Simulation summary

HfLi2CaSrSe5 (#8)
functional: BEEF-vdW
mean electron mass: 0.44 electron masses

AlGeTe3 (#162)
functional: vdW-DF3-opt2
remark: doubtful
mean electron mass: 0.38 electron masses

Zn3MgHg2S6 (#8)
functional: DFT-LDA
mean electron mass: 0.09 electron masses

AlIrRuTi (#216)
functional: r2SCAN+rVV10
mean electron mass: 0.43 electron masses

ZnMgNaBO3Br2 (#146)
functional: mBEEF
mean electron mass: 0.45 electron masses

Y2MgSiN4 (#121)
functional: r2SCAN meta-GGA
mean electron mass: 0.31 electron masses

SnSrBa (#216)
functional: HSE06 hybrid DFT
mean electron mass: 0.84 electron masses

HgBeZnTe3 (P3m1)
functional: HSE12s
mean electron mass: 0.11 electron masses